Computed values

When a calcium chloride(111) slab (#225) (t_film = 3.8 Å) is calculated with r2SCAN, the mean nearest-neighbor separation is 2.943 Å, the distance between the top and bottom atomic planes of the slab is 2.169 Å and the minimum interatomic distance is 2.943 Å.

We ran PBEsol on a (0001) slab of TaMo4 (~14 Å thick ({111} of the parent cubic lattice), outermost Mo replaced by Nb) and found that its mean nearest-neighbor separation is 2.647 Å, its thickness excluding van der Waals radii is 12.37 Å and its minimum distance d_min from a substitution site to any atom in the rest of the slab is 2.577 Å.

When a Nb5VN3(010) slab (#8) (t_film = 18.2 Å) is calculated with PBE, the mean nearest-neighbor separation is 2.084 Å, the distance between the top and bottom atomic planes of the slab is 16.63 Å and the minimum interatomic distance is 1.989 Å.

We ran PBEsol on an In3PAsSb(010) slab (#44) (t_film = 8.7 Å) and found that its mean nearest-neighbor separation is 2.616 Å, its distance between the top and bottom atomic planes of the slab is 7.268 Å and its minimum interatomic distance is 2.513 Å.

We ran PBE on the (10-10) surface of Ta2V3Si (P63/mmc) (8.6 Å film) and found that its mean nearest-neighbor separation is 2.539 Å, its distance between the top and bottom atomic planes of the slab is 7.342 Å and its minimum interatomic distance is 2.139 Å.

When a lutetium nickel borocarbide(100) slab (#139) (t_film = 3.4 Å) is calculated with PBEsol, the mean nearest-neighbor separation is 1.794 Å, the distance between the top and bottom atomic planes of the slab is 2.042 Å and the minimum interatomic distance is 1.477 Å.

When the (110) surface of B2 CoFe (Pm-3m) (6.0 Å film) is calculated with PBE, the mean nearest-neighbor separation is 2.428 Å, the distance between the top and bottom atomic planes of the slab is 4.036 Å and the minimum interatomic distance is 2.391 Å.

When a NiAl2(001) slab (#71) (t_film = 16.0 Å) is calculated with PBE, the mean nearest-neighbor separation is 2.558 Å, the distance between the top and bottom atomic planes of the slab is 14.76 Å and the minimum interatomic distance is 2.539 Å.